YHf₃Pd₁₂ [P4/mmm]; r2SCAN meta-GGA; unscreened Drude plasma energy: 3.12 eV; smallest principal value of unscreened ħω_p: 2.83 eV; lowest plasmon excitation energy: 9.64 eV; solar absorptivity of the opaque material: 48 %; visible transmittance T_vis at a film thickness of 10 nm: 9 %; width of the hyperbolic frequency range: 0.00 eV
CuMn5S8 [F-43m]; r2SCAN meta-GGA; unscreened Drude plasma energy: 2.14 eV; lowest plasmon excitation energy: 21.23 eV; solar absorptivity of the opaque material: 62 %; visible transmittance T_vis at a film thickness of 10 nm: 47 %; average interband contribution to Im(ε) in the 800–2500 nm range: 11
NbFe₄Pt [F-43m]; r2SCAN meta-GGA; unscreened Drude plasma energy: 2.83 eV; lowest plasmon excitation energy: 16.65 eV; plasmonic figure of merit −ε′/ε″ at 633 nm: 0.01; solar absorptivity of the opaque material: 38 %; visible transmittance T_vis at a film thickness of 10 nm: 16 %; average interband contribution to Im(ε) in the 800–2500 nm range: 60
LaTc₂Si₂B [P4/mmm]; r2SCAN meta-GGA; unscreened Drude plasma energy: 2.22 eV; smallest principal value of unscreened ħω_p: 2.02 eV; lowest plasmon excitation energy: 16.48 eV; solar absorptivity of the opaque material: 48 %; visible transmittance T_vis at a film thickness of 10 nm: 31 %; width of the hyperbolic frequency range: 0.00 eV
LaPd2Al10 [Fmmm]; r2SCAN meta-GGA; unscreened Drude plasma energy: 5.14 eV; smallest principal value of unscreened ħω_p: 4.19 eV; lowest plasmon excitation energy: 15.00 eV; plasmonic figure of merit −ε′/ε″ at 633 nm: 0.55; solar absorptivity of the opaque material: 27 %; visible transmittance T_vis at a film thickness of 10 nm: 14 %
Y2Ni3Al9 [Cmcm]; r2SCAN meta-GGA; unscreened Drude plasma energy: 2.13 eV; smallest principal value of unscreened ħω_p: 1.87 eV; lowest plasmon excitation energy: 16.17 eV; solar absorptivity of the opaque material: 44 %; visible transmittance T_vis at a film thickness of 10 nm: 14 %; width of the hyperbolic frequency range: 0.00 eV
HfNbB₄ [P6/mmm]; r2SCAN meta-GGA; unscreened Drude plasma energy: 7.01 eV; smallest principal value of unscreened ħω_p: 6.64 eV; lowest plasmon excitation energy: 22.61 eV; plasmonic figure of merit −ε′/ε″ at 633 nm: 0.45; solar absorptivity of the opaque material: 36 %; visible transmittance T_vis at a film thickness of 10 nm: 32 %
Ba₂Pt₃Zn₅ [Ibam]; r2SCAN meta-GGA; unscreened Drude plasma energy: 3.33 eV; smallest principal value of unscreened ħω_p: 2.94 eV; lowest plasmon excitation energy: 10.60 eV; plasmonic figure of merit −ε′/ε″ at 633 nm: 0.43; solar absorptivity of the opaque material: 38 %; visible transmittance T_vis at a film thickness of 10 nm: 31 %